Computed values

WFe3 (Pm-3m)
functional: HSE06 hybrid DFT
remark: doubtful: the cell isn't fully relaxed
theoretical bandgap energy: 0.0 eV

Hf2SnSSe5 (P3m1)
functional: rVV10
formation energy: -1.0 eV atom⁻¹

ScPt2Si2 (I4/mmm)
functional: DFT (PBEsol)
lowest Γ-point phonon frequency excluding acoustic modes (imaginary reported as negative): 30.93 1/cm

Mn3Ag3O4 (R-3m)
functional: HSE06 hybrid DFT
remark: not the ground state
average volume per atom: 18 A^3/atom

Sr4BrCl7 (Pm)
functional: HSE06 hybrid DFT
maximum zone-centre vibrational frequency of the computational cell: 207.5 1/cm
mixing energy relative to SrBr2 and SrCl2 in the Pnma structure: 4.406 meV atom⁻¹

ZrVBr6 (P-31m), pressure: 3 GPa
functional: LDA+U
net magnetization: 0.0 μ_B/atom

WNi3Pt (Cm)
functional: SCAN
electronic density of states near the Fermi level (within about 0.4 eV): 0.925 states/eV per atom

In4BiSb3S4 (P1)
functional: r2SCAN+D3(BJ)
Bi–neighbour distance averaged over the 3 closest atoms: 2.920 Å

Sr2H3Br (P-3m1)
functional: r2SCAN meta-GGA
average volume per atom: 18 A^3/atom

TaZr3C4 (Pm-3m)
functional: DFT (PBEsol)
electron-phonon resistivity at 300 K: 18 μΩ·cm

Sr2Nb2O7 (C2/m)
functional: optB86b-vdW
remark: doubtful: it includes the strain energy of another functional's geometry
formation energy: -3.1 eV atom⁻¹

YScIn2N4 (P4mm)
functional: DFT (PBEsol)
Hill-averaged shear modulus GH: 108.6 GPa
VRH Young's modulus: 270.8 GPa
second-order elastic constant C11: 327.6 GPa
second-order elastic constant C12: 73.01 GPa
second-order elastic constant C13: 126.3 GPa